Computed values

Formula  Symmetry  Method  Remark  Mixing enthalpy with respect to P4/mmm PdTl6 and P4/mmm NiTl6 [meV atom⁻¹]
NiPdTl12  I4/mmm  DFT (PBEsol)  doubtful: the cell and its end members may not have kept one structure  0.257